{"formula": "SiI3CH3* → CH3* + SiI3* on Si-terminated tetragonal MoSi2(112)", "xc": "r²SCAN+rVV10//rev-vdW-DF2", "remark": "the same calculation in rev-vdW-DF2 missed its lab check; the surface itself rearranges; only an estimate, as no saddle converged; further bonds break past the saddle", "reaction barrier measured from the adsorbed reactant [eV]": 0.40, "E_TS relative to the gas-phase reactant [eV]": -0.39}
{"formula": "CH3OH_ads → CH2OH_ads + H_ads on silicon-terminated CoSi2(111)", "xc": "RPBE//rev-vdW-DF2", "reaction barrier measured from the adsorbed reactant [eV]": 1.52, "E_TS relative to the gas-phase reactant [eV]": 1.47}
{"formula": "the reaction CCCH2CHO* → CH2CHO* + C2* on W(110)", "xc": "rev-vdW-DF2", "remark": "this method missed its lab check", "reaction barrier measured from the adsorbed reactant [eV]": 0.65}
{"formula": "elementary step C2H6* + * → C2H5* + H* on Mo(111)", "xc": "RPBE//rev-vdW-DF2", "remark": "the reactant is unbound in this method, so this means little", "reaction barrier measured from the adsorbed reactant [eV]": 0.78}
{"formula": "surface reaction AlBr2_ads → AlBr_ads + Br_ads on Al3Sc(111), Al/Sc termination", "xc": "rev-vdW-DF2", "remark": "this method missed its lab check", "reaction barrier measured from the adsorbed reactant [eV]": 0.12}
{"formula": "surface reaction cyclo[CCCCHCHCH](a) → CCHCHCHCC(a) on the Ir(111) facet", "xc": "r²SCAN+rVV10//rev-vdW-DF2", "remark": "the same calculation in rev-vdW-DF2 missed its lab check", "reaction barrier measured from the adsorbed reactant [eV]": 0.94}
{"formula": "decomposition of SiHBr2* into SiBr2* and H* over Si/Ti-terminated TiSi2(131) in the C54 phase (lattice constants ordered a < b < c)", "xc": "optB88-vdW//rev-vdW-DF2", "remark": "the same calculation in rev-vdW-DF2 missed its lab check; a reactant or product has no intact minimum", "reaction barrier measured from the adsorbed reactant [eV]": 0.82}
{"formula": "HCN* ⟶ CH* + N* at the Al-terminated (110) facet of γ-phase TiAl", "xc": "r²SCAN+rVV10//rev-vdW-DF2", "remark": "the same calculation in rev-vdW-DF2 missed its lab check; the slab's lower magnetic state isn't used", "reaction barrier measured from the adsorbed reactant [eV]": 0.62, "E_TS relative to the gas-phase reactant [eV]": -2.01}
{"formula": "decomposition of adsorbed CH3C(CH3)NC(CH3)(O)O to adsorbed CH3C(CH3)N and adsorbed CH3C(O)O on the Cu(111) surface", "xc": "optB88-vdW//rev-vdW-DF2", "remark": "the same calculation in rev-vdW-DF2 missed its lab check", "reaction barrier measured from the adsorbed reactant [eV]": 0.23}
{"formula": "elementary step CH3CHCH2* + * → CH3CHCH* + H* on Co(0001)", "xc": "optB88-vdW//rev-vdW-DF2", "remark": "the same calculation in rev-vdW-DF2 missed its lab check", "reaction barrier measured from the adsorbed reactant [eV]": 0.55, "E_TS relative to the gas-phase reactant [eV]": -0.50}
{"formula": "the reaction SiF3N(CH3)2* → N(CH3)2* + SiF3* on Si-terminated NbSi2(10-12)", "xc": "RPBE//rev-vdW-DF2", "remark": "DFT didn't follow the whole path; the reactant is unbound in this method, so this means little", "reaction barrier measured from the adsorbed reactant [eV]": 0.83}
{"formula": "dissociation step Al(CH3CH(CH2)CH3)2Cl(ad) → Al(CH3CH(CH2)CH3)2(ad) + Cl(ad) on the Al/Ir-terminated IrAl(110) slab", "xc": "RPBE//rev-vdW-DF2", "remark": "an adsorbate has partly split; the saddle has no imaginary mode on a rigid slab; the saddle is mainly another motion than the bond's breaking", "reaction barrier measured from the adsorbed reactant [eV]": 0.17}